Computed values

Formula; Space group; Functional; Remark; net magnetization [μB per atom]
BiSrLi; Pnma; GGA-PBE; -; 0.00
L10 MnIr; P4/mmm; r²SCAN; -; 0.00
LiAgAl2Te4; I-4; r2SCAN+rVV10; -; 0.00
MnMo2O6; Pnnm; r2SCAN+U; -; 0.78
MnVTa; Imma; GGA-PBE; -; 0.00
Zr₂Ca₂SrO₇; Cmc2₁; r²SCAN; -; 0.00
manganous fluoride; Fd3̄m; r²SCAN; -; 1.67
Pb₃KSe₄; Pm3̄m; r²SCAN; -; 0.00
SnAgCs₂Br₆; Fm3̄m; r2SCAN+rVV10; -; 0.00
Zr₂SiN₃Cl₃; P31m; r2SCAN+rVV10; -; 0.00
V5MoGe2B; Amm2; r²SCAN; -; 0.00
calcite-type barium carbonate; -; PBE0; -; 0.00
Li5NBr2; P4/mmm; r2SCAN+rVV10; -; 0.00
KFeP; P4/nmm; r²SCAN; -; 0.00
tungstic oxide; P6̄2m; r2SCAN+rVV10; -; 0.00
SrLa2Se4; I-42d; r²SCAN; -; 0.00
AlScF₆; Fm3̄m; HSE; -; 0.00
RuLaSi; P4/nmm; optB86b-vdW; -; 0.00
B-V2O5; C2/c; r²SCAN; -; 0.00
LiOH·H₂O; Pm; r²SCAN; -; 0.00
RuMnBaH₆; Fdd2; r²SCAN; -; 0.00
NiCa₄O₅; C2/m; r2SCAN+U; the magnetic order is undecided; 0.20
Co₂SrTeO₆; R3; r2SCAN+U; -; 0.00
Li3RhO3; P-31c; r²SCAN; -; 0.00